{"formula": "H-terminated Si(111)", "case": "reaction SiHCl(g) + H* → SiH2Cl* (insertion in a surface bond) at a surface Si atom, simulation cell of area 1.15 nm²", "xc": "transition-state theory on RPBE//r2SCAN+rVV10", "remark": "not checked against measurements", "log10 of the rate of crossing the barrier in s⁻¹ (from the gas at 1 Torr, per free site, 400 °C)": 1.8, "log10 of the rate of crossing the barrier in s⁻¹ (from the gas at 1 Torr, per free site, 600 °C)": 1.8, "log10 of the rate of crossing the barrier in s⁻¹ (from the gas at 1 Torr, per free site, 800 °C)": 1.9, "log10 of the rate of crossing the barrier in s⁻¹ (from the gas at 1 Torr, per free site, 1000 °C)": 1.9}
{"formula": "α-quartz SiO₂(0001) with a geminal silanol density of 9.7 × 10^14 OH/cm²", "case": "etch step (*O)SiF3 + HCl(g) → *OH + SiClF3(g) (HCl breaking the last Si-O back bond; once the site has reacted with 1 HF), cell area 1.44 nm²", "xc": "transition-state theory on RPBE//r2SCAN+rVV10", "remark": "r2SCAN+rVV10 missed its lab check on barriers", "log10 of the rate of crossing the barrier in s⁻¹ (from the gas at 1 Torr, per free site, 25 °C)": -30.0, "log10 of the rate of crossing the barrier in s⁻¹ (from the gas at 1 Torr, per free site, 250 °C)": -16.2, "log10 of the rate of crossing the barrier in s⁻¹ (from the gas at 1 Torr, per free site, 600 °C)": -8.8}